Calculated properties

a-InGaZnO$_{4}$ cooled at a rate of 3 × 10¹² K/s, O atom (neighbours Ga at 1.88 Å (which has 4 O), In at 2.13 Å (6 O), In at 2.15 Å (5 O); 2.44 Å from the defect) at an O vacancy holding one H (charge +1; as H on metal; the missing O was bonded to 3 In and 1 Zn; nearest metals In at 2.1 Å, In at 2.1 Å, In at 2.5 Å, Zn at 2.7 Å and Ga at 3.1 Å); r²SCAN ΔSCF (remark: not checked against measurements; a learned potential made the glass; without the cell's charged background, about 0.2 eV higher per unit of positive charge); core-level O 1s binding-energy shift (relative to its element's mean in the defect-free film): -0.18 eV
(101) surface of α-cristobalite SiO$_{2}$ with a single-silanol density of 4.9 nm⁻², O atom (in C12H15HfO; bonded to H and Hf; accepting 2 H bonds from O) of the adsorbed product of the step O-Hf(MeCp)2(OMe)* + H2O + H2O → O-Hf(MeCp)2(OH)* + MeOH + H2O (earlier: Hf(MeCp)2Me(OMe) binds at O-H and loses Me as CH4), adsorbed at an areal density of 0.61/nm²; PBEsol ΔSCF on r²SCAN+rVV10 geometries (remark: not checked against measurements; the product may have lower forms); core-level O 1s binding-energy shift (relative to O bonded to 2 H in gaseous H2O): -2.37 eV